PBEsol on HSE06 geometries run on corundum (aluminum oxide), Ni-for-Al substitution, charge -1, spin 1, about C3 symmetry, nucleus: Al with 6 O at 1.86 to 1.98 Å, 3.49 Å from the atom with the most spin, mean of 3 alike (remark: the isotropic part lacks core polarization) finished: isotropic ²⁷Al hyperfine coupling a = 0.40 MHz, axial ²⁷Al hyperfine coupling b (A∥ = a + 2b) = 0.49 MHz
HSE06 run on wurtzite aluminum nitride (space group P63mc, no. 186), B-Ga pair (B_Al–Ga_Al), charge +1, spin 1/2, about C1 symmetry, nucleus: Al with 4 N at 1.86 to 1.88 Å, 1.88 Å from the atom with the most spin, the higher in isotropic coupling's size of 2 such (remark: the isotropic part lacks core polarization) finished: isotropic ²⁷Al hyperfine coupling a = -28.2 MHz, axial ²⁷Al hyperfine coupling b (A∥ = a + 2b) = 1.23 MHz